Cd2SeTe3Zn2 (C2, no. 5), conduction electrons
functional: r2SCAN with spin–orbit coupling
thermoelectric power (TEP) at 300 K with doping of 1e+18 per cubic centimetre: -209 μV/K
thermoelectric power (TEP) at 300 K with doping of 1e+19 per cubic centimetre: -70 μV/K

Ag2GeS2Te (Imm2, no. 44)
functional: r2SCAN with spin–orbit coupling
remark: The undoped crystal's own electrons and holes change the coefficient by 10 μV/K or more up to 10¹⁸ per cm³ at 600 K and up to 10¹⁹ at 900 K, and the second set's often at heavier doping and lower temperature too. Those values, of which some even have their sign reversed, hang on the gap, and on giving electrons and holes the same relaxation time. r2SCAN usually makes a gap too narrow. HSE06 gives these bands a gap of 0.97 eV
thermopower S (undoped, a direction, 300 K): -158 μV/K
thermopower S (undoped, a direction, 600 K): -191 μV/K
thermopower S (undoped, a direction, 900 K): -211 μV/K
thermopower S (undoped, b direction, 300 K): -727 μV/K
thermopower S (undoped, b direction, 600 K): -441 μV/K
thermopower S (undoped, b direction, 900 K): -324 μV/K